DFT results

PET-OMAD-S (machine-learned potential) run on K-In compound KIn6 (#221) (remark: without LO-TO splitting) finished: ω_max(Γ) = 243 cm-1
PET-MAD-S 1.6 (machine-learned potential) run on HMgRaSb (#156) (remark: without LO-TO splitting) finished: ω_max(Γ) = 1029 cm-1
DFT-PBEsol run on pyrochlore-type scandium disilicate (remark: without LO-TO splitting) finished: ω_max(Γ) = 858 cm-1
PET-OMat-S (machine-learned potential) run on NbRu5Si4 (P4/mmm) (remark: without LO-TO splitting) finished: ω_max(Γ) = 445 cm-1
DFT-PBEsol run on Mo-Au compound MoAu5 (#189) (remark: without LO-TO splitting) finished: ω_max(Γ) = 173 cm-1
DFT-PBEsol run on cesium sodium vanadium iodide Cs2NaVI6 (#164) (remark: without LO-TO splitting) finished: ω_max(Γ) = 228 cm-1
PET-OMat-S (machine-learned potential) run on CoCuAl2 (P4/mmm), on the lattice of RuCuAl2 (remark: without LO-TO splitting) finished: ω_max(Γ) = 358 cm-1
DFT-r2SCAN run on Ti-Au-Zn compound TiAu2Zn (#123) (remark: without LO-TO splitting) finished: ω_max(Γ) = 222 cm-1
DFT-r2SCAN run on potassium oxide (#136) (remark: without LO-TO splitting) finished: ω_max(Γ) = 277 cm-1
DFT-PBEsol run on lanthanum yttrium aluminum oxide LaYAl2O6 (#155) (remark: without LO-TO splitting) finished: ω_max(Γ) = 755 cm-1
PBEsol+D3 run on lead calcium oxide PbCa3O4 (#221) (remark: without LO-TO splitting) finished: ω_max(Γ) = 323 cm-1
MACE-MPA-0 (machine-learned potential) run on cobalt aluminum sulfide Co3AlS4 (#121) (remark: without LO-TO splitting) finished: ω_max(Γ) = 417 cm-1